Simulation summary

monoclinic TiHf5C6 (C2/m, monoclinic) / DFT (r2SCAN) / net magnetic moment 0.00 μB per atom